Computed values

* monoclinic HfO2 [P21/c], C on O's site next to Sn on Hf's site, charge -1, spin 1/2, on the O site with 4 Hf at a mean 2.20 Å, about C1 symmetry, nucleus: Sn with 5 O at 2.05 to 2.34 Å and 1 C at 2.06 Å, part of the defect, 2.06 Å from the atom with the most spin: r2SCAN on HSE06 geometries (remark: this charge is never the stable one) local spin population from Voronoi analysis -0.006 electrons